Calculated properties

[r2SCAN on r2SCAN+rVV10 geometries] bare Ta(110), surface Ta atom (bonded to 10 Ta, and to N and 2 F of the adsorbate; 0.2 Å above the adsorbate-free surface's top heavy atom) beside reacted NF3 (split into N (on Ta) and 3 × F (on Ta)), coverage 0.81 per nm² (remark: other products may be lower): atoms-in-molecules (AIM) charge on Ta in the ground state = 0.91 e, atoms-in-molecules (AIM) charge on Ta with the core vacancy present and its charge counted = 0.34 e
[RPBE//rev-vdW-DF2] dissociation of adsorbed CCH2CHCC into adsorbed CCHCHCC and H on Ir(100): E_TS − E_IS, with the adsorbed reactant as initial state = 0.94 eV
[r2SCAN-D4//ωB97X-D3(BJ)] gaseous AuO, name: gold monoxide: adiabatic electron affinity = 2.30 eV
[r2SCAN] HfZrO4 (P-1), Sc on Zr's site, an ordered alloy: Q_Bader(Sc), q = +1 = 2.12 e, Q_Bader(Sc), q = -1 = 2.13 e
[r2SCAN] amorphous mixed oxide of indium, gallium and zinc in the atomic proportions 5:1:6, In atom (bonded to 5 O; 3.48 Å from the defect) at interstitial H (charge -1; as H on metal; nearest metals Zn at 1.7 Å, In at 1.9 Å, Zn at 2.2 Å, Zn at 3.3 Å and In at 3.5 Å) (remark: not checked against measurements; a learned potential made the glass; usually not the lowest form at this charge; without the cell's charged background, about 0.2 eV higher per unit of positive charge; with the core hole its sign may differ): initial-state In 1s core-level binding energy shift relative to the In average in the defect-free film = 0.12 eV, ΔE_B(In 1s, initial state) with respect to the same site in the defect-free cell = 0.10 eV
[PBEsol ΔSCF on r2SCAN+rVV10 geometries] HfO2(-111) (monoclinic, hydroxylated, 2.3 terminal OH nm⁻² + 2.3 bridging OH nm⁻²), Ga atom (in C4H10Ga; bonded to 2 C, and to 2 O of the surface) of the adsorbed product of the step O-H* + GaEt3 → O-GaEt2* + C2H6, coverage 0.76 per nm² (remark: its lab check passed, but had no case like this; its calibration, in a metal, may not carry over; the product may have lower forms): Ga 2p3/2 BE (vs. E_vac of the adsorbate-free surface, one-point calibration to experiment) = 1121.63 eV
[LAK on r2SCAN geometries] amorphous Ga-Zn oxide (Ga:Zn = 1:2), Zn atom (bonded to 4 O; 3.39 Å from the defect) at interstitial H (charge -1; as H on metal; nearest metals Zn at 1.7 Å, Ga at 1.7 Å, Zn at 2.7 Å, Zn at 3.0 Å and Zn at 3.1 Å) (remark: such values missed their lab check; a learned potential made the glass; usually not the lowest form at this charge): nuclear quadrupole coupling constant C_Q of ⁶⁷Zn = 23.8 MHz
[DD-PBE0 on HSE06 geometries] tetragonal SrTiO3 (I4/mcm), Ru on Ti's site, charge 0, spin 1, about C1 symmetry, nucleus: Ti with 6 O at 1.87 to 2.04 Å, 3.92 Å from the atom with the most spin (remark: hardly checked against measurements for such a metal; some of the distortion may be the host's own): A_iso(⁴⁷Ti) = 0.90 MHz, axial component of the ⁴⁷Ti hyperfine tensor, (A∥ − a_iso)/2 = -0.06 MHz
[r2SCAN] AlN (#186), ordered B-for-Al substitution (1 per 4 Al sites), wurtzite structure, neutral Al3BN4 cell of symmetry Cm, B fills whole (0001) planes, in shear on (10-10) along [-12-10], other stresses relaxed (remark: the cell distorts with no load, and only one orientation of that was followed; B has broken a bond, so the cell is no longer wurtzite): strain along the plane normal under 21% shear = 1.4 %, strain along the plane normal under 22.8% shear = 1.5 %, strain along the plane normal under 24.5% shear = 1.6 %
[HSE06 (partly with r2SCAN force constants) + T-matrix and Boltzmann transport] 3C-SiC (#216), Fe-for-C substitution, charge +3, 3 unpaired electrons, Fe relaxed off the site, like an interstitial beside a vacancy, no free-carrier scattering, 1e20 defects/cm³ (remark: the same calculation in r2SCAN missed its lab check on dopants that give free carriers; the defect's scattering is probably a little low; leaves out scattering by the defect's spin or reorientation; from a small supercell, whose images affect the defect strongly): mean phonon scattering rate at 2 THz due solely to defect-induced IFC changes = 0.50 ns⁻¹, mean phonon scattering rate at 3 THz due solely to defect-induced IFC changes = 3.7 ns⁻¹, mean phonon scattering rate at 4 THz due solely to defect-induced IFC changes = 26 ns⁻¹, mean phonon scattering rate at 6 THz due solely to defect-induced IFC changes = 150 ns⁻¹, mean phonon scattering rate at 8 THz due solely to defect-induced IFC changes = 190 ns⁻¹, mean phonon scattering rate at 12 THz due solely to defect-induced IFC changes = 150 ns⁻¹
[r2SCAN+rVV10] amorphous-phase CaMgSi2O6, one He atom, at one cell's bottleneck, in a ring of 3 Ca, 1 Mg, 2 Si and 6 O atoms, centred 1.56 Å from the nearest atom of the undisturbed glass, closest contact He to O 2.15 Å, at the transition state (remark: a learned potential made the glass; bonds of the glass change): highest harmonic frequency of the guest (host atoms fixed) = 610 cm-1, 2nd highest harmonic frequency of the guest (host atoms fixed) = 430 cm-1
[LAK ΔSCF on r2SCAN geometries] Ga2O3 with an amorphous structure, O atom (of those within 4 Å) whose 1s level changes most at an O vacancy (charge +2) (remark: not checked against measurements; a learned potential made the glass; some sites aren't minima in HSE06; some sites include a lasting rearrangement of the glass): 1-standard-deviation spread of the O 1s XPS chemical shift over 39 sites = 0.48 eV